Task: estimate the r2SCAN on HSE06 geometries result for Sn on Hf's site next to interstitial O in monoclinic HfO2 in P21/c (charge +1, spin 1/2, about C1 symmetry, nucleus: O with 1 Sn at 2.05 Å and 2 Hf at 2.07 to 2.15 Å, 3.3 Å from the atom with the most spin) (remark: in a test radical the isotropic part was over 25% off the all-electron value).
Answer: isotropic ¹⁷O hyperfine coupling a -5.04 MHz and axial ¹⁷O hyperfine coupling b (A∥ = a + 2b) -2.54 MHz